At the RPBE//r2SCAN+rVV10 level, initially bare RuAl(110), after adsorbing 8.0 I per nm² (1.00 nm² cell) (remark: r2SCAN+rVV10 missed its lab check on level shifts; r2SCAN+rVV10's magnetism here may be an artefact) shows a work function of 3.90 eV and a change in work function from the unmodified surface of -0.68 eV.